First-principles data

Ga2AlB2P5 (space group Cm), (010) surface, 7.1 Å film | MS1 | EA: 4.34 eV
calcium squarate (space group I41/amd), neutral C vacancy (V_C) (3-fold site), periodic cell with 36 atoms | HSE06 | computed widest DOS gap near the Fermi level EF: 3.281 eV | computed E_LUMO − E_HOMO: 3.281 eV | total magnetization of the cell: 2 μB | maximum local spin moment: 0.711 μB